Calculated properties

- VRuRh4 in Cmmm: DFT-r2SCAN avg. Bader vol. (V) 8.9 Å^3, avg. Bader vol. (Ru) 14.2 Å^3, avg. Bader vol. (Rh) 14.5 Å^3
- Ca4Au3As in I4/mmm: DFT-r2SCAN avg. Bader vol. (Ca) 13.8 Å^3, avg. Bader vol. (Au) 32.8 Å^3, avg. Bader vol. (As) 34.4 Å^3
- IrAlLaO₆ in P3̄1c: DFT-r2SCAN avg. Bader vol. (La) 19.1 Å^3, avg. Bader vol. (Al) 3.2 Å^3, avg. Bader vol. (Ir) 10.6 Å^3, avg. Bader vol. (O) 13.8 Å^3
- RhNiFe₆ in Cmmm: DFT-r2SCAN avg. Bader vol. (Fe) 11.4 Å^3, avg. Bader vol. (Ni) 12.5 Å^3, avg. Bader vol. (Rh) 16.4 Å^3
- Hf2Pd3Au3 in R32: DFT-r2SCAN avg. Bader vol. (Hf) 12.8 Å^3, avg. Bader vol. (Pd) 17.5 Å^3, avg. Bader vol. (Au) 19.8 Å^3
- Co₂TbSi₂ in I4/mmm: DFT-r2SCAN avg. Bader vol. (Tb) 15.5 Å^3, avg. Bader vol. (Co) 13.6 Å^3, avg. Bader vol. (Si) 14.8 Å^3
- C₄H₁₄N₂O₁₀S₂V in P1̄: r2SCAN+U+rVV10 avg. Bader vol. (N) 10.2 Å^3, avg. Bader vol. (H) 4.3 Å^3, avg. Bader vol. (V) 7.5 Å^3, avg. Bader vol. (C) 7.8 Å^3, avg. Bader vol. (O) 16.4 Å^3, avg. Bader vol. (S) 3.5 Å^3
- GaAu₂NiO₄ in P3̄m1: r2SCAN+U avg. Bader vol. (Ni) 8.0 Å^3, avg. Bader vol. (Au) 18.4 Å^3, avg. Bader vol. (Ga) 7.0 Å^3, avg. Bader vol. (O) 10.6 Å^3
- Heusler SnPd₂Sc: DFT-r2SCAN avg. Bader vol. (Sc) 10.5 Å^3, avg. Bader vol. (Pd) 20.0 Å^3, avg. Bader vol. (Sn) 19.4 Å^3
- tetragonal VLaO₄: DFT-r2SCAN avg. Bader vol. (La) 17.9 Å^3, avg. Bader vol. (V) 7.6 Å^3, avg. Bader vol. (O) 16.4 Å^3
- CuPt₃Ca₄ in Pmm2: DFT-r2SCAN avg. Bader vol. (Ca) 14.3 Å^3, avg. Bader vol. (Pt) 33.4 Å^3, avg. Bader vol. (Cu) 26.2 Å^3
- UInI₆ in C2/m: r2SCAN+rVV10 avg. Bader vol. (In) 18.9 Å^3, avg. Bader vol. (U) 23.3 Å^3, avg. Bader vol. (I) 48.3 Å^3
- AlRuSc₄ in C2/c: DFT-r2SCAN avg. Bader vol. (Sc) 15.1 Å^3, avg. Bader vol. (Ru) 30.4 Å^3, avg. Bader vol. (Al) 39.8 Å^3
- ordered Ba₀.₅Sr₀.₅Sn in Cmcm: DFT-r2SCAN avg. Bader vol. (Ba) 31.0 Å^3, avg. Bader vol. (Sr) 23.8 Å^3, avg. Bader vol. (Sn) 46.6 Å^3
- C₈H₈O₂ in P2₁/c: r2SCAN+rVV10 avg. Bader vol. (C) 9.8 Å^3, avg. Bader vol. (H) 5.9 Å^3, avg. Bader vol. (O) 17.3 Å^3
- AmAgFr₂Br₆ in Fm3̄m: r2SCAN+rVV10 avg. Bader vol. (Fr) 44.8 Å^3, avg. Bader vol. (Ag) 19.1 Å^3, avg. Bader vol. (Am) 20.4 Å^3, avg. Bader vol. (Br) 38.5 Å^3
- Mn2GaN in C2/m: DFT-r2SCAN avg. Bader vol. (Mn) 10.4 Å^3, avg. Bader vol. (Ga) 17.2 Å^3, avg. Bader vol. (N) 9.9 Å^3
- TiAg₃F₈ in C222: DFT-r2SCAN avg. Bader vol. (Ag) 19.8 Å^3, avg. Bader vol. (Ti) 6.5 Å^3, avg. Bader vol. (F) 15.3 Å^3
- RuCoZrSc in P4mm: DFT-r2SCAN avg. Bader vol. (Sc) 10.6 Å^3, avg. Bader vol. (Zr) 13.5 Å^3, avg. Bader vol. (Co) 19.4 Å^3, avg. Bader vol. (Ru) 22.6 Å^3
- BiGaBa₂P in P2₁/m: r2SCAN+rVV10 avg. Bader vol. (Ba) 30.7 Å^3, avg. Bader vol. (Ga) 24.7 Å^3, avg. Bader vol. (Bi) 51.1 Å^3, avg. Bader vol. (P) 35.9 Å^3
- NpIn₂TlI₆ in R3: r2SCAN+U avg. Bader vol. (Tl) 34.6 Å^3, avg. Bader vol. (In) 34.2 Å^3, avg. Bader vol. (Np) 24.0 Å^3, avg. Bader vol. (I) 54.0 Å^3
- Sc3Ru2RhAl3 in P-62m: DFT-r2SCAN avg. Bader vol. (Sc) 10.9 Å^3, avg. Bader vol. (Ru) 30.2 Å^3, avg. Bader vol. (Rh) 31.1 Å^3, avg. Bader vol. (Al) 9.1 Å^3
- Th₂RbCs₃Te₆ in C2/m: r2SCAN+rVV10 avg. Bader vol. (Cs) 42.1 Å^3, avg. Bader vol. (Rb) 29.2 Å^3, avg. Bader vol. (Th) 24.9 Å^3, avg. Bader vol. (Te) 53.8 Å^3
- ordered MgSe₀.₂S₀.₈ in I4/mmm: DFT-r2SCAN avg. Bader vol. (Mg) 5.7 Å^3, avg. Bader vol. (Se) 32.5 Å^3, avg. Bader vol. (S) 30.2 Å^3
- Ga₁₂FeTb₄ in Im3̄m: DFT-r2SCAN avg. Bader vol. (Tb) 17.0 Å^3, avg. Bader vol. (Fe) 14.8 Å^3, avg. Bader vol. (Ga) 19.2 Å^3
- LiAl(NH2)4 in P21/c: r2SCAN+rVV10 avg. Bader vol. (Li) 3.3 Å^3, avg. Bader vol. (Al) 4.0 Å^3, avg. Bader vol. (N) 19.1 Å^3, avg. Bader vol. (H) 4.2 Å^3
- TaRuAs in F-43m: DFT-r2SCAN avg. Bader vol. (Ta) 14.8 Å^3, avg. Bader vol. (Ru) 18.2 Å^3, avg. Bader vol. (As) 19.2 Å^3
- LiZrO₅P in C2/c: DFT-r2SCAN avg. Bader vol. (Li) 3.5 Å^3, avg. Bader vol. (Zr) 10.1 Å^3, avg. Bader vol. (P) 2.8 Å^3, avg. Bader vol. (O) 16.9 Å^3
- C2H18MnN2O12S2 in P-1: r2SCAN+U+rVV10 avg. Bader vol. (N) 12.7 Å^3, avg. Bader vol. (H) 2.8 Å^3, avg. Bader vol. (Mn) 10.2 Å^3, avg. Bader vol. (C) 7.8 Å^3, avg. Bader vol. (S) 3.6 Å^3, avg. Bader vol. (O) 16.7 Å^3
- CaAlSiH in P3m1: DFT-r2SCAN avg. Bader vol. (Ca) 14.2 Å^3, avg. Bader vol. (Al) 7.6 Å^3, avg. Bader vol. (Si) 37.7 Å^3, avg. Bader vol. (H) 10.3 Å^3
- LaMgCuAg in F-43m: DFT-r2SCAN avg. Bader vol. (La) 22.6 Å^3, avg. Bader vol. (Mg) 8.7 Å^3, avg. Bader vol. (Cu) 26.5 Å^3, avg. Bader vol. (Ag) 30.5 Å^3
- PbMgS₂O₈ in C2/m: DFT-r2SCAN avg. Bader vol. (Pb) 21.8 Å^3, avg. Bader vol. (Mg) 4.6 Å^3, avg. Bader vol. (S) 3.5 Å^3, avg. Bader vol. (O) 15.5 Å^3